crystal  theory  remark  result
diamond-structure Ge asymmetric tilt GB (Σ = 3, GB planes (771) and (113), tilt axis [1-10])  PBEsol  not checked against measurements; a lower structure may exist  excess energy of the grain boundary per unit area 0.281 J/m²
Σ65 (740)[001] symmetric tilt grain boundary in diamond-cubic Si  HSE06  not checked against measurements  excess energy of the grain boundary per unit area 0.648 J/m²
fcc Cu Σ3 [1-10] ATGB with (11 11 -1)/(115) planes  r2SCAN  this method missed its lab check  excess energy of the grain boundary per unit area 0.495 J/m²; excess volume per area, ΔV/A 0.10 Å
Σ39 (752)[-111] symmetric tilt grain boundary in fcc Ir  PBEsol  the same calculation in r2SCAN missed its lab check  excess energy of the grain boundary per unit area 1.994 J/m²